DFT results

According to RPBE//rev-vdW-DF2, the surface reaction ZnF(ads) + H(ads) → Zn(ads) + HF(ads) on W(110) (remark: this method puts whole depositions too far uphill) has a reaction energy E$_{rxn}$, non-interacting separate adsorbates of 1.24 eV. According to r²SCAN+rVV10//rev-vdW-DF2, the reaction Ru(acac)* + O* → Ru* + CH3C(O)2CHC(CH3)O* on Ru(10-11) (acac: acetylacetonate) (remark: this method puts whole depositions too far uphill; close to its periodic image, so may depend on the cell's size) has a reaction energy E$_{rxn}$, non-interacting separate adsorbates of 0.75 eV. At the RPBE//rev-vdW-DF2 level, the reaction Ti(NH2)Cl* → TiCl* + NH2* on N/Ti-terminated TiN(100) (remark: this method puts whole depositions too far uphill) shows a reaction energy E$_{rxn}$, non-interacting separate adsorbates of 1.77 eV. According to RPBE//rev-vdW-DF2, the reaction Ta(N(CH3)2)2* → Ta(N(CH3)2)* + N(CH3)2* on Si-terminated TaSi2(10-12) (remark: this method puts whole depositions too far uphill) has a reaction energy E$_{rxn}$, non-interacting separate adsorbates of -0.04 eV. At the rev-vdW-DF2 level, the dissociation step *CC(O)O → *CO$_2$ + *C on the (110) facet of Mo (remark: not checked against measurements) shows a reaction energy E$_{rxn}$, non-interacting separate adsorbates of -0.49 eV. According to r²SCAN+rVV10, the reaction W(CO)6 → W(CO)5* + CO at a full inhibitor layer of (dimethylamino)trimethylsilane (bound by SiMe3(NMe2) + H* → SiC3H9* + C2H7N; 2.8 per nm²) on amorphous SiO$_2$ with 4.1 OH/nm² (1.45 nm² surface unit cell) (remark: not checked against measurements; one patch of a glass that a learned potential made; the slab has a lower form) has a final-state energy with products adsorbed, relative to reactants at infinite separation of 1.21 eV and an energy of the separated products relative to the separated reactants of 1.31 eV. At the rev-vdW-DF2 level, cyclo[CCH(O)CH$_2$CH$_2$CCHCH$_2$CH$_2$]* → cyclo[CCH(O)CH$_2$CH$_2$CCHCH$_2$CH]* + H* on Ir(111) (remark: not checked against measurements) shows a reaction energy E$_{rxn}$, non-interacting separate adsorbates of -0.62 eV. According to rev-vdW-DF2, the reaction Al(Cp)* → Al* + (Cp)* on Al-terminated γ-TiAl(110) (remark: this method puts whole depositions too far uphill) has a reaction energy E$_{rxn}$, non-interacting separate adsorbates of 0.85 eV. At the RPBE//rev-vdW-DF2 level, the conversion of adsorbed CH$_2$C(O)CHC(O)CHO and adsorbed oxygen into adsorbed CH$_2$C(O)CHC(O)CO and adsorbed OH on Cu(111) (remark: not checked against measurements) shows a reaction energy E$_{rxn}$, non-interacting separate adsorbates of -0.30 eV. According to RPBE//r²SCAN+rVV10, the reaction AlHMe2 → AlMe2* + H* (dissociative adsorption) on Rh(111) surface, no adsorbates or surface termination groups (surface cell area 0.99 nm²) (remark: not checked against measurements; its electronic state is in doubt; r2SCAN+rVV10's magnetism here may be an artefact) has a ΔE$_{rxn}$ from the separated reactants to the product, at the most favourable site found of -2.03 eV. At the RPBE//r²SCAN+rVV10 level, the etch step (*N)SiF3 + FNO(g) → *N(NO) + SiF4(g) (FNO breaking the last Si-N back bond; once the site has reacted with 2 HF) on a-Si$_3$N$_4$ with coverages of 4.3 nm⁻² for F and 4.3 nm⁻² for NH (Si site, reactant r(Si-F) = 1.57, 1.58, 1.58 Å and r(Si-N) = 1.67 Å, rupture of the 1.67 Å bond, A$_{cell}$ = 1.16 nm²) (remark: not checked against measurements; its edge-sharing tetrahedra may be unusually reactive; one patch of a glass that a learned potential made; one site of one small amorphous model; the surface is metastable, as it has a lower form) shows an energy of the separated products relative to the separated reactants of -0.83 eV, a reaction energy from separated reactants to adsorbed products of -0.72 eV and a desorption energy E$_{des}$ of the volatile product of -0.11 eV. At the rev-vdW-DF2 level, the reaction SiOCH(CH2N(CH3)2)(CH3)* → dmap* + Si* on Ni-terminated δ-Ni2Si(100) (axes b < a < c) (dmap: 1-dimethylamino-2-propoxide) (remark: not checked against measurements; the surface itself rearranges) shows a reaction energy E$_{rxn}$, non-interacting separate adsorbates of 0.22 eV.